DFT results

Crystal & Space group & Method & Remark & Incompressibility [GPa] \\
\hline
FrCsAgGaCl6 & F-43m & PBEsol+SOC & - & 34 \\
Ba3InO4F & I4/mcm, No. 140 & PBEsol & - & 75 \\
Na2BaO2 & P-3m1 & BEEF-vdW & - & 55 \\
CaYSeS & R3m & PBEsol & - & 74 \\
NaIrTe2 & P-3m1, No. 164 & PET-OMAD-S (machine-learned potential) & - & 53 \\
Cu2C & Fm-3m, No. 225 & PBEsol & - & 206 \\
HfTaGe4 & C2/m, No. 12 & PBEsol & - & 136 \\
TiMo2Ru & I4/mmm, No. 139 & PET-MAD-S 1.6 (machine-learned potential) & - & 177 \\
KLuTe2 & R-3m, No. 166 & SevenNet-l3i5 (machine-learned potential) & - & 28 \\
ScCuSe2 & Pnma & PET-OMat-S (machine-learned potential) & - & 60 \\
Ca4Te3O & Pm-3m, No. 221 & SOGGA & - & 45 \\
Ca2AgIn & Fm-3m, No. 225 & HSE06 & - & 36 \\
ZrReS4 & Cm & rVV10 & - & 50 \\
TiGa3N4 & Pm-3m, No. 221 & PBEsol & - & 226 \\
La5TiIn2N2 & I4/mmm, No. 139 & HSE06 & - & 76 \\
Al2SiTe & I-42d, No. 122 & PBEsol & - & 57 \\
yttrium orthoniobate & P2/c, No. 13 & MACE-MPA-0+D3(BJ) (machine-learned potential) & - & 151 \\
LaFeGa5 & P4/mmm, No. 123 & HSE03 & not the ground state; doubtful & 86 \\
AgSbO2 & C2/c, No. 15 & vdW-DF2 & doubtful: the cell is unstable against strain in DFT & 27 \\
ScTiAl4 & F-43m, No. 216 & PBEsol & - & 104 \\
NiAu2Zn3 & P4/mmm, No. 123 & HSE06 & - & 129 \\
LaInF6 & Fm-3m, No. 225 & HSE06 & - & 75 \\
TaZrVN3 & P-6, No. 174 & PBEsol & - & 277 \\
Ba4Cu & Pm-3m & PBEsol & - & 13 \\
Mo4Ni3 & P6/mmm & EAM (force field) & - & 168 \\
In3Al2NAs4 & R3m, No. 160 & PBEsol & - & 69 \\
Ti4Fe & I4/m, No. 87 & MACE-MPA-0 (machine-learned potential) & - & 132 \\
KRb3AuICl2 & Pm & MACE-MPA-0 (machine-learned potential) & - & 14 \\
Ba2InAlO5 & Imma, No. 74 & PBEsol & - & 111 \\
TaCo2P2 & P-3m1, No. 164 & PBEsol & - & 231 \\
GeSSe & Cc, No. 9 & PET-MAD-S 1.6 (machine-learned potential) & - & 23 \\
V3Mo5 & Im-3m, No. 229 & PET-OMAD-S (machine-learned potential) & - & 229 \\